First-principles data

hexagonal ruthenium in P63/mmc, cleavage fracture on a (0001) plane decorated with S_Ru substitutional defects, S coverage 3.95 atoms nm⁻² or 1 per 4 primitive 1×1 cells, no net cell charge, cleavage through a 2.13 Å interlayer gap by r²SCAN (remark: this method missed its lab check) → change in the relaxed work of separation per S atom (its segregation energy from the crystal to the new surface, negative if it embrittles) -2.42 eV, relative change in the relaxed work of separation (from the pure crystal's) -26.7 %
Al in Fm-3m, cleavage through a sheet of S on Al sites in the (111) plane, 3.63 S per nm² or 1 per 4 primitive cells of the plane, neutral cell, cut between atomic planes 2.30 Å apart by PBEsol on rescaled r2SCAN geometries (remark: the same calculation in r2SCAN missed its lab check) → change in the relaxed work of separation per S atom (its segregation energy from the crystal to the new surface, negative if it embrittles) -1.26 eV, relative change in the relaxed work of separation (from the pure crystal's) -37.0 %